Calculated properties

| compound | space group | case | method | remark | result |
|---|---|---|---|---|---|
| KScS$_{2}$ | P6$_{3}$/mmc, No. 194 | - | SevenNet-l3i5 (machine-learned potential) | - | bulk modulus B$_{0}$ 52 GPa |
| Ta$_{4}$CrW$_{3}$N$_{4}$ | I4mm, No. 107 | ε$_{biax}$ = +3% in the (001) plane, all other strains zero | PBEsol | - | near-Fermi-level density of states (DOS, window half-width ≈ 0.4 eV) 0.339 states/eV per atom; E$_{strained}$ − E$_{unstrained}$ 51.58 meV per atom; avg. in-plane stress (+ = tension) 21.44 GPa |
| BaHgSn | P6$_{3}$/mmc, No. 194 | - | SG4 | doubtful | near-Fermi-level density of states (DOS, window half-width ≈ 0.2 eV) 0.151 states/eV per atom |
| Ni$_{6}$SiC$_{2}$F$_{6}$ | P$\bar{3}$1m, No. 162 | - | rev-vdW-DF2 | doubtful: the gap is so narrow that the bands may be crossed or inverted | computed VBM–CBM gap 0.1 eV |
| Zn$_{2}$Cd$_{6}$S$_{7}$Se | P3m1, No. 156 | - | LDA | - | computed direct band gap 0.473 eV |
| TiAu$_{2}$ | I4/mmm, No. 139 | +3.6% shear deformation between [100] and [001] | LDA | - | computed VBM–CBM gap 0.0 eV |
| Ba2ZrGeO6 | P4/mmm | - | SevenNet-0 (machine-learned potential) | - | bulk modulus B$_{0}$ 153 GPa |
| Ca$_{8}$BiPTe$_{4}$Br$_{2}$ | C222, No. 21 | - | PET-OMat-S (machine-learned potential) | - | bulk modulus B$_{0}$ 35 GPa |